DFT results

chlorine-covered silicon (110) surface, reaction SiH4(g) + Cl* → SiH3* + HCl(g) (exchange with a surface group; the two bonds swap partners) at a surface Si atom, 1.25 nm² surface cell by r²SCAN+rVV10 (remark: includes the strain of a crowded layer) → length of the new Si-Si bond in the product 2.40 Å